Relaxed structures from a DFT study of the aqueous cleavage of the Si-H bond of SiH2(NH2)-H (a cluster model of hydrogen-rich nitride or polysilazane) by water; 3 further explicit waters

They can include metastable forms and fragments. Learned potentials proposed many of the starting structures.

The reactants' complex (13 H, 1 N, 4 O and 1 Si atoms, singlet), relaxed in B3LYP-D4 in a continuum of water:
19
pbc="F F F"
N 1.61 1.734 0.17
Si 0.137 2.091 -0.691
H 0.009 1.102 -1.787
O 0.566 -2.08 -1.205
O -2.057 -1.471 -0.667
O 1.286 -0.912 1.161
O -1.411 -0.845 1.935
H 1.802 2.313 0.991
H 2.461 1.701 -0.397
H 0.081 3.456 -1.282
H -0.988 1.953 0.264
H 0.915 -1.524 -1.918
H 0.914 -1.672 -0.368
H -2.592 -2.274 -0.759
H -1.677 0.073 2.093
H -1.145 -1.733 -0.95
H 1.45 0.017 0.854
H -1.735 -1.05 1.023
H 0.374 -0.882 1.534

The products' complex (13 H, 1 N, 4 O and 1 Si atoms, singlet), relaxed in B3LYP-D4 in a continuum of water:
19
pbc="F F F"
N -0.912 0.533 -2.735
Si -1.117 0.334 -0.662
H 1.67 -1.908 -0.218
O 0.413 1.011 -0.611
O 0.466 -1.239 2.539
O -1.363 0.069 1.056
O 1.903 0.983 1.751
H -0.124 -0.009 -3.103
H -0.763 1.506 -3.018
H -1.256 -1.114 -0.957
H -2.268 1.261 -0.836
H 0.856 1.038 0.267
H 1.709 1.696 2.379
H 0.787 -2.007 2.043
H -1.51 0.876 1.574
H -0.258 -0.851 1.977
H 1.488 0.177 2.145
H -1.752 0.206 -3.222
H 2.031 -2.561 -0.368

An intermediate (13 H, 1 N, 4 O and 1 Si atoms, singlet), relaxed in B3LYP-D4 in a continuum of water:
19
pbc="F F F"
N 0.747 -0.99 -3.263
Si 0.19 0.183 -1.569
H 0.326 -1.088 -0.823
O -0.27 1.075 -0.105
O -2.349 -0.009 1.41
O 1.242 0.631 2.109
O -0.698 -0.523 3.67
H 0.786 -0.434 -4.122
H 1.67 -1.42 -3.147
H -1.043 0.456 -2.35
H 1.4 0.976 -1.904
H 1.56 1.482 2.445
H -0.438 2.022 -0.233
H -1.648 0.384 0.841
H -1.871 -0.247 2.233
H 0.062 -0.133 3.17
H 0.719 0.851 1.293
H 0.086 -1.754 -3.434
H -0.471 -1.459 3.781
